When a bilayer of HfSSe (Se-Hf-S from the bottom) on HfSSe (S-Hf-Se from the bottom) in AbC AcB stacking (sites lettered from the bottom, anions in capitals) is calculated with HSE06 on r²SCAN+rVV10 geometries (remark: not checked against measurements), the calculated E_gap is 1.47 eV. When an N atom (bonded to 2 C and Sn; one of 2 alike) of intact adsorbed Sn(NMe2)4 on clean (110) surface of tungsten (adsorbed at an areal density of 0.88/nm²) is calculated with RPBE ΔSCF on r²SCAN+rVV10 geometries (remark: not checked against measurements; at best metastable, as a reacted form is lower), the vacuum-referenced N 1s binding-energy shift (using the adsorbate-free surface work function) relative to N bonded to 2 C and Sn in gaseous Sn(NMe2)4 is -1.06 eV. When the reaction Pt(CH3)3(Cp)* + H* → Pt(CH3)2(Cp)* + CH4* on Pt(111) is calculated with harmonic transition-state theory on optB88-vdW//rev-vdW-DF2 (remark: the same calculation in rev-vdW-DF2 missed its lab check on barriers; an adsorbate's ring lies on the surface, and has nearly left its metal), the log10 of the site-normalized backward rate constant in s⁻¹ at unit coverages, 300 °C is -17.6. When a ferroelectric Pca2_1 Hf₀.₅Zr₀.₅O₂(001) film sandwiched between W(110) electrodes under short-circuit conditions (8 cation planes thick, ordered alloy, bcc W strained to fit the film, single domain, polarization counted from cubic fluorite, with Ga in place of all the outermost cations and 1/2 O removed for each outermost cation at its top interface, polarized away from the top interface) is calculated with r²SCAN+rVV10 (remark: not checked against measurements), the mean cation–anion relative polar displacement along the plane normal in the bulk is 0.29 Å. We ran r²SCAN ΔSCF on r²SCAN+rVV10 geometries on an N atom (in a molecule with no bond to the surface; bonded to H and 2 Si) of intact adsorbed SiMe3(NHSiMe3) on amorphous Si₃N₄ with NH₂ and NH surface densities of 4.3 and 4.3 nm⁻², respectively (adsorbed at an areal density of 0.86/nm²) (remark: its lab check passed, but had no case like this; one small patch, and a learned potential made the glass; the surface is metastable, as it has a lower form) and found that its BE(N 1s) relative to E_vac of the surface prior to adsorption (single-line experimental calibration) is 401.46 eV, its N 1s chemical shift referenced to the substrate's own N 1s line is 0.44 eV, its N 1s XPS shift due to initial-state effects, measured from the substrate's own peak is -0.07 eV and its screening component of the substrate-referenced nitrogen 1s binding-energy shift is 0.51 eV. We ran harmonic transition-state theory on optB88-vdW//rev-vdW-DF2 on the elementary step Mo(CO)₅* → Mo(CO)₄* + CO* over Mo/Si-terminated MoSi₂(110) (tetragonal phase) (remark: the same calculation in rev-vdW-DF2 missed its lab check on barriers; a ligand is bound by another atom than usual; the barrier may be far too high, as the path may not begin at the reactant's lowest pose; no saddle, as the path falls straight to the products) and found that its log10 of the site-normalized backward rate constant in s⁻¹ at unit coverages, 300 °C is 1.4. When an O atom (bonded to 2 In, 1 Ga and 1 Zn; to 1 In, 1 Ga and 1 Zn without the defect; 3.30 Å from the defect) at an O vacancy (charge +2; the missing O was bonded to 1 In and 2 Ga; nearest metals Ga at 1.8 Å, In at 2.4 Å, Ga at 2.7 Å, Ga at 3.2 Å and In at 3.6 Å) in amorphous In-Ga-Zn oxide (In:Ga:Zn = 1:1:2) is calculated with r2SCAN (remark: not checked against measurements; a learned potential made the glass; without the cell's charged background, about 0.2 eV higher per unit of positive charge; with the core hole its sign may differ), the initial-state contribution to the O 1s binding energy shift from the average over O atoms in the defect-free film is 0.25 eV and the O 1s binding energy shift without final-state effects, relative to the same atom in the absence of the defect is 0.35 eV. When substitutional potassium on an palladium site in a-Pd₈₀Si₂₀ (unweighted average over sites) is calculated with r2SCAN (remark: not checked against measurements; a learned potential made the glass), the site-substitution energy against elemental bulk K and Pd is 2.09 eV. When the V(La) defect in rhombohedral lanthanum aluminium oxide (μ_tot(q = -2) = 1 μB, μ_tot(q = -3) = 0 μB) is calculated with HSE06 (remark: from an extrapolated curve; such barriers missed their lab check, and real ones can be far lower), the classical barrier for hole capture at charge state -3 (configuration-coordinate diagram) is 0.02 eV and the activation barrier for capture of a hole at charge -3, Marcus model is 0.03 eV. We ran BEEF-vdW on rev-vdW-DF2 geometries on an ordered monolayer of the phosphonic acid C11H25O4P (R-PO(OH)2 → RPO3H* + ½ H2, R = 11-hydroxyundecyl) on (111) face of bare rhodium (3.22 molecules/nm², 1 per cell) (remark: this kind of calculation missed its lab check; such changes were mostly too negative) and found that its work function change upon coating is -0.79 eV. When gaseous Ga2(CH2SiMe3)4(dmae)2 (CH2SiMe3 has SMILES C[Si](C)(C)[CH2-]) (derived from a hypothetical crystal (space group C2/c, 2 formula units per primitive cell) with the packing of the In analogue) is calculated with rev-vdW-DF2, the dipole moment is 1.33 D, the mean Ga-O bond length is 2.020 Å, the mean Ga-C bond length is 1.989 Å and the mean Ga-N bond length is 2.665 Å. When V(Mg)-Sc(Mg) in rock salt magnesium monoxide (charge 0, spin 1/2, about Cs symmetry, nucleus: O with 6 Mg at 2.08 to 2.15 Å, 2.94 Å from the atom with the most spin) is calculated with DD-PBE0 on HSE06 geometries (remark: HSE06, which gave the structure, may spread the hole too far), the isotropic part of the ¹⁷O hyperfine tensor is -2.12 MHz, the anisotropic part b of the ¹⁷O hyperfine interaction (A∥ = a_iso + 2b) is -3.73 MHz, the ¹⁷O quadrupole coupling constant is -0.60 MHz and the Voronoi spin population of the atom is 0.019 electrons. When an ordered monolayer of the aminosilane C22H49NSi (O-H* + R-SiMe2(NMe2) → O-SiMe2R* + HNMe2, R = octadecyl) on hydroxylated monoclinic HfO2(001), with 7.6 bridging OH per nm² (2.53 molecules per nm², 2 per cell) is calculated with rev-vdW-DF2 (remark: not checked against measurements), the reaction energy per molecule relative to the uncoated surface and gas-phase molecules (negative = favorable) is -2.05 eV and the monolayer formation energy per unit area from the uncoated surface and the gas (negative if favourable) is -5.2 eV/nm². When the reaction Ni(CH₃)Cl* + H* → NiCl* + CH₄* on the Ni(111) surface is calculated with RPBE//rev-vdW-DF2 (remark: the saddle is only one stage's, and another may be higher; DFT didn't follow the whole path), the ETS − EIS, with the reactants adsorbed separately as the initial state is 0.38 eV. We ran PW6B95-D3(BJ)//ωB97X-D3(BJ) on the gas-phase oxidative-addition pathway from Ru(CH₂CHCHCH₂)(CO)₂ + H₂O to RuH(CH₂CHCHCH₂)(OH)(CO)₂ (remark: the same calculation in ωB97M-V missed its lab check on activation energies; part of the path wasn't followed, so the barrier may be higher) and found that its activation enthalpy at 298 K relative to the separated reactants on the singlet surface is 105.9 kJ mol⁻¹. When a Si atom (bonded to 4 C at 1.86 to 1.95 Å; 2.5 Å from the defect's centre; 0.7 Å into the 4H-SiC from the interface at the Si face (0001) of 4H-SiC) at interstitial H (charge 0; spin moment 1 μB; 1.1 Å into the amorphous SiO2 from the interface at the Si face (0001) of 4H-SiC) in a stack of nitrided SiO2 on the polar faces of 4H-SiC is calculated with HSE06 (remark: one small model of the interface), the ground-state IAO charge of Si is 1.02 e. When an O atom (bonded to 1 Ga and 3 Zn; 3.32 Å from the defect) at interstitial H (charge -1; as H on metal; nearest metals Zn at 1.6 Å, Zn at 1.7 Å, Zn at 2.7 Å, Zn at 2.9 Å and Zn at 3.0 Å) in amorphous Ga-Zn oxide (Ga:Zn = 1:5) is calculated with r2SCAN (remark: such values missed their lab check; a learned potential made the glass; usually not the lowest form at this charge; includes a lasting rearrangement of the glass), the C_Q (e²qQ/h) of ¹⁷O is -2.77 MHz and the asymmetry parameter of the nuclear quadrupole interaction is 0.41. When the balanced reaction Mo(CO)₆(g) + 3 H₂O(g) ⟶ Mo(s) + 3 H₂(g) + 3 CO(g) + 3 CO₂(g) is calculated with ωB97M(2) with measured sublimation enthalpies (remark: the same calculation in ωB97M-V missed its lab check), the 298 K reaction enthalpy is 1.71 eV. When Ti(Hf)-C(O) in hafnium zirconate [Pc, no. 7] (polar orthorhombic phase, Hf and Zr in alternate (001) planes, charge +1, spin 1/2, on the O site with 2 Hf and 1 Zr at a mean 2.11 Å, about C1 symmetry, nucleus: O with 2 Zr at 2.00 to 2.08 Å and 1 Ti at 2.33 Å, 2.64 Å from the atom with the most spin) is calculated with PBEsol on HSE06 geometries (remark: this charge is never the stable one; the sign means little, as η is near 1), the ¹⁷O quadrupole coupling constant is -1.52 MHz. We ran ωB97M-V/SMD//B3LYP-D4 on aqueous Si-Ge scission with F⁻ as the etching species (SiH₂(OH)-GeH₃ cluster for SiGe) (associative attack at 1 molar etchant, with 3 more water molecules included explicitly) (remark: this method missed its lab check; the change with temperature is unreliable; rough, as its top isn't a saddle; ωB97M-V's barriers for Ge and SiGe are far above those from measured etch rates) and found that its ΔG‡(80 °C, largest rise from reactants or any earlier minimum) is 42.2 kJ mol⁻¹ and its log10 k (Eyring, per bond, k in s⁻¹, 80 °C, 1 M etchant) is 6.6. When N_O near the a-Al₂O₃/a-InGaZnO₄ interface (6.6 Å into the a-InGaZnO₄ from interface 2) is calculated with HSE06 (remark: one site in one model; a metastable level; the glass itself may hold the carrier; includes a wider rearrangement of the stack; an unsure charge correction; its depth differs with its charge; this method missed its lab check), the Et − Ev (+3/+2), a-InGaZnO₄ is 2.27 eV and the Et − Ev (+2/+1), a-InGaZnO₄ is 1.93 eV. We ran r2SCAN on an O atom (bonded to 1 In and 4 Zn; 3.61 Å from the defect) at interstitial H (charge +1; as a hydroxyl; nearest metals Ga at 2.4 Å, Ga at 2.5 Å, Zn at 2.6 Å, Zn at 2.7 Å and Ga at 2.9 Å) in amorphous oxide with a metal composition of In:Ga:Zn = 1:3:6 (remark: not checked against measurements; a learned potential made the glass; without the cell's charged background, about 0.2 eV higher per unit of positive charge; with the core hole its sign may differ) and found that its initial-state contribution to the O 1s binding energy shift from the average over O atoms in the defect-free film is 0.46 eV and its O 1s binding energy shift without final-state effects, relative to the same atom in the absence of the defect is 0.06 eV. We ran r²SCAN+rVV10 on the band of the In-O stretch of O bonded to In and Mo (one mode per cell) at the reacting site after the step MoO2Cl2 → MoO2Cl* + Cl* on pristine InP(110) (1.5 nm² surface cell) (remark: not checked against measurements; the product may have lower forms) and found that its infrared intensity per cell for polarization perpendicular to the surface is 0.0 km/mol. We ran r²SCAN+rVV10 on Ag_4/RuO₂(110) (clean surface) (most stable configuration found, no reaction with the surface) (remark: this method missed its lab check; the slab's magnetism may be an artefact) and found that its average adatom–adatom binding energy per atom of the cluster, isolated-adatom reference (positive = attractive) is 0.80 eV, its detachment energy of one atom to an isolated adatom is 1.01 eV, its ΔE per atom relative to bulk metal is 0.66 eV, its binding energy per atom relative to free atoms (positive = bound) is 2.51 eV and its fragmentation energy into adsorbed clusters of 2 and 2 atoms is 0.84 eV. We ran binary-encounter-Bethe (BEB) theory on G0W0 levels//ωB97X-D3(BJ) on gaseous Mo(NtBu)Br2 (name: dibromo(tert-butylimido)molybdenum) (remark: not checked against measurements) and found that its Maxwellian EII rate coefficient at kT_e = 2 eV is 9.2e-16 m³/s, its Maxwellian EII rate coefficient at kT_e = 3 eV is 7e-15 m³/s, its Maxwellian EII rate coefficient at kT_e = 5 eV is 4.3e-14 m³/s and its Maxwellian EII rate coefficient at kT_e = 10 eV is 2.1e-13 m³/s. When the reaction OH* + aniline → NHPh* + H2O (surface group's replacement) on OH-functionalized amorphous InGaZnO₄ (6.9 groups/nm²) (cell area 1.16 nm²) is calculated with r²SCAN+rVV10 (remark: not checked against measurements; a higher saddle may lie on the way; one patch of a glass that a learned potential made; the barrier may be largely the molecule's release from another site), the activation energy from the adsorbed state is 0.74 eV, the energy of the transition state with respect to the infinitely separated reactants is -0.58 eV and the Ea,rev (from adsorbed products) is 0.32 eV. When the decomposition of surface-bound CH₃CH₂OH to surface-bound CH₂CH₂OH and H on Ir(111) with 7.8 coadsorbed Cl atoms per nm² (supercell area of 1.03 nm²) is calculated with rev-vdW-DF2 (remark: this method missed its lab check on clean surfaces' barriers; the layer rearranges into a higher form than its reference, and a lower one may exist; the barrier may be too high, as the path starts above the reactants' lowest state; the search may have missed a lower arrangement of the layer), the activation barrier relative to the adsorbed reactant is 1.34 eV and the Ea,rev (from separately adsorbed products) is 0.45 eV. When rs-Al₀.₆₇Sc₀.₃₃N doped with 2.08 cation% Si and 2.08 anion% C (fully relaxed, single Al₃₁Sc₁₆SiCN₄₇ SQS) is calculated with r²SCAN+rVV10, the mean qB(Al) is 2.52 e, the mean qB(Sc) is 1.89 e, the mean qB(Si) is 2.98 e, the mean qB(N) is -2.31 e and the mean qB(C) is -2.76 e. When a freestanding 1.28 nm thick membrane with (0001) surface orientation, made of tungsten monocarbide [P6̄m2, no. 187] (9 atomic layers, W-terminated on both sides, ordered N adlayer of 6.8 atoms/nm² on the top surface, T = 300 K, transport along [11̄00]) is calculated with PBEsol on rescaled r²SCAN geometries (remark: not checked against measurements), the G_ball/W (ΔEF = -0.2 eV) is 7.95 G₀/nm, the G_ball/W (ΔEF = -0.1 eV) is 7.92 G₀/nm, the G_ball/W (ΔEF = +0.1 eV) is 7.33 G₀/nm and the G_ball/W (ΔEF = +0.2 eV) is 6.17 G₀/nm. We ran PBEsol ΔSCF on HSE06+D3(BJ) geometries on a Se atom (bonded to 3 W at 2.49 to 2.52 Å; 3.0 Å from the defect's centre; 1.7 Å into the monolayer WSe2 from the interface) at an O dangling bond (backed by two Hf) with Cl in place of the O (charge 0; 0.9 Å into the amorphous HfO2 from the interface) in a stack of 1L WSe₂ covered by amorphous HfO₂ (remark: atoms' shifts narrowly missed their lab check; one small model of the interface) and found that its Se 3d core-level binding-energy shift relative to the mean line inside the defect-free monolayer WSe₂ is -0.16 eV, its initial-state part of the Se 3d shift (relative to the mean line inside the monolayer WSe2 without the defect) is -0.16 eV and its final-state (screening) part of the Se 3d shift (relative to the mean line inside the monolayer WSe2 without the defect) is 0.00 eV. We ran PBEsol on interstitial Au in BN [F-43m] (in the lowest form on its migration path) (remark: not checked against measurements) and found that its P_min (q = +1, EF at VBM), lowest principal value of the elastic dipole tensor Pij (P > 0 for expansion) is 45.1 eV, its intermediate principal double-force moment of the defect (elastic dipole, positive = expansive), charge +1, Fermi level at the top of the valence band is 48.6 eV and its P1 in the +1 charge state for EF = Ev (elastic dipole principal values ordered P1 ≥ P2 ≥ P3, positive for dilatation of the crystal) is 79.8 eV. We ran HISS on Hᵢ-N(O) in monoclinic gallium sesquioxide (at the O site with 3 Ga neighbors (average distance 1.87 Å), spin moment 1 μB in the +1 charge state and 0 μB in the 0 charge state, with the 0 charge state in a metastable structure) (remark: one charge is never the lowest (negative U); this method missed its lab check) and found that its (0/+1) donor level above the valence band is 3.34 eV and its (0/+1) donor level below the conduction band is 2.05 eV.